* TaBS (space group R-3m): BEEF-vdW density of states within about 0.2 eV of the Fermi energy 0.172 states/eV per atom
* SrGaInS4 (space group P4/nbm): r²SCAN V/N 24.9 Å³/atom
* NiAlBaGe2 (space group F222): optB88-vdW theoretical E_gap 0.00 eV
* VNb3CN2 (space group Immm): HSE03 density of states within about 0.2 eV of the Fermi energy 0.436 states/eV per atom